With r2SCAN, we obtain for hexagonal LaNi3Al2 (P6/mmm) a 5d orbital population per La atom (occupied states) of 2.4, a centroid of the occupied La 5d PDOS (E_F = 0) of -2.69 eV, a 4f orbital population per La atom (occupied states) of 0.2, a centroid of the occupied La 4f PDOS (E_F = 0) of -1.96 eV, a 3d orbital population per Ni atom (occupied states) of 8.9 and a centroid of the occupied Ni 3d PDOS (E_F = 0) of -2.11 eV.

With HSE06, we obtain for K3V2MoO8 (P-3m1) a maximum absolute local magnetic moment on Mo (atomic-sphere integration) of 1.61 μ_B.

With r2SCAN+rVV10 shifted to the HSE06 gap, we obtain for orthorhombic LiPb2US5 (Cmc2_1) a static index of refraction (electronic only) of 2.84, an ion-clamped dielectric constant of 8.06, a n(589 nm) of 3.22, a Δn(λ → ∞) of 0.277, an optical birefringence at 589 nm of 0.400 and a photon energy at which the direct absorption coefficient reaches 1 μm⁻¹ of 2.08 eV.

With r2SCAN, we obtain for tetragonal FePd8 (I4/mmm) a density of states at the Fermi energy of 0.76 per eV per atom.